Calculated properties

Crystal  System  Method  Remark  Result
amorphous Ta₂O₅ bearing 4.7 OH groups per square nanometer  C atom (bonded to 2 C and N) of intact adsorbed aniline, coverage 0.79 per nm²  r2SCAN+rVV10  one small patch, and a learned potential made the glass; the surface is metastable, as it has a lower form  r(C-C) 1.39 Å; C-N bond distance 1.43 Å; height above the topmost non-hydrogen atom of the adsorbate-free surface -0.9 Å
bare β-Si3N4(0001)  C atom (bonded to H and 2 C, and to N of the surface) of intact adsorbed RuCp2, coverage 0.67 per nm²  r2SCAN+rVV10  the surface is metastable, as it has a lower form; partly dissociated, with a bond stretched by over 18%  r(C-C) 1.56 Å; height above the topmost non-hydrogen atom of the adsorbate-free surface 1.1 Å